First-principles data

formula, system, functional, remark, "surface formation energy (mean of both faces, relative to the crystal and free H2O at 0 K) [J/m^2]", E_ads per H2O on the clean slab (negative if exothermic) [eV]
free-standing (111) slab of monoclinic (P21/c) HfO2 with 5 cation layers, with 1 H2O taken up on each face per 49 Å² cell, r2SCAN on r2SCAN+rVV10 geometries, the same calculation in r2SCAN+rVV10 missed its lab check, 0.91, -1.754